Simulation summary

HSE06 ΔSCF on r²SCAN geometries run on alpha-quartz O₂Si (P3₂21), N_O-As_Si complex, charge 0, atom: N with 1 As at 1.66 Å and 1 Si at 1.67 Å, part of the defect (remark: such values missed their lab check) finished: N 1s binding energy minus that of nitrogen substituting for oxygen in charge state -1 = 2.96 eV